{"formula": "low quartz (SiO2)", "case": "F–B defect pair (F_O–B_Si), charge 0, C1 symmetry, local vibrational mode: the 3rd highest of 5, in a phonon gap", "xc": "r²SCAN", "kinetic energy distribution (KED) fraction for the most strongly contributing of 3 O atoms located 1.37 Å from the defect B": 0.26, "normalised kinetic energy distribution (KED) weight of the Si atom contributing more to the mode out of 2 nearby": 0.24, "fraction of the mode's kinetic energy localized on the defect's B atom": 0.17, "fractional contribution to the mode's kinetic energy from the 2nd largest contributor of 3 oxygen atoms 1.37 Å from the defect's boron": 0.09, "fractional contribution of a nearby silicon atom to the kinetic energy of the mode (lesser of 2 such contributions)": 0.08, "fractional contribution to the mode's kinetic energy from the 3rd largest contributor of 3 oxygen atoms 1.37 Å from the defect's boron": 0.06}
{"formula": "gas-phase DI channel e⁻ + VBr4 → 2e⁻ + VBr3⁺ + Br", "xc": "PBE0-D3(BJ)//ωB97X-D3(BJ)", "remark": "not checked against measurements", "thermochemical threshold at 0 K [eV]": 11.36}
{"formula": "amorphous In-Ga-Zn oxide (In:Ga:Zn = 2:1:3)", "case": "Ga atom (neighbours O at 1.84, 1.86 and 1.86 Å; nearest metal Zn at 3.02 Å; 1.82 Å from the defect) with the most spin in its sphere at an O vacancy (charge +1; the missing O was bonded to 1 In, 1 Ga and 2 Zn; nearest metals Ga at 1.8 Å, Zn at 2.2 Å, Zn at 2.3 Å, In at 2.5 Å and Zn at 3.5 Å)", "xc": "HSE06 on r2SCAN geometries", "remark": "a learned potential made the glass; this form is never the stable one in HSE06", "integrated s spin density within the atom's PAW sphere [electrons]": 0.076, "α minus β p-electron population in the atom's PAW sphere [electrons]": 0.097, "nd↑ − nd↓ in the atom's PAW sphere [electrons]": 0.008}
{"formula": "wet-etch step in which aqueous F⁻ breaks the Zr-O bond of the ZrO2 cluster model ZrF3-OZr(OH)3", "case": "alternative path (not the lowest found) with the incoming ligand adding to the metal first, 3 extra explicit waters, 1 M etchant", "xc": "r2SCAN-D4/SMD//B3LYP-D4", "remark": "this method missed its lab check; the metal has fewer neighbors than in many solids, so may react far more easily than its film; the metal may hold too few waters; ωB97M-V's barriers on metals are below measured ones; forms with a further bridge, which can be much lower, were left out", "Gibbs free energy barrier at 25 °C (largest rise from the reactants or any preceding minimum) [kJ mol⁻¹]": 64.2}